## wurtzite AlN (space group P6₃mc), nearest-neighbor Hf_Al–Ca_Al pair, charge +1, spin 1/2, about C1 symmetry, nucleus: Al with 4 N at 1.85 to 1.90 Å, 1.9 Å from the atom with the most spin, the lower in isotropic coupling's size of 2 such
r2SCAN on HSE06 geometries results
remark: the isotropic part lacks core polarization
²⁷Al Fermi contact coupling A_iso: -25.4 MHz
b(²⁷Al) = (A∥ − A_iso)/2: 0.50 MHz

## sapphire (Al₂O₃), Ru_Al, charge 0, spin 1/2, about C3 symmetry, nucleus: Al with 6 O at 1.85 to 1.99 Å, 3.54 Å from the atom with the most spin, mean of 3 alike
HSE results
remark: the isotropic part lacks core polarization
²⁷Al Fermi contact coupling A_iso: 2.86 MHz
b(²⁷Al) = (A∥ − A_iso)/2: 0.68 MHz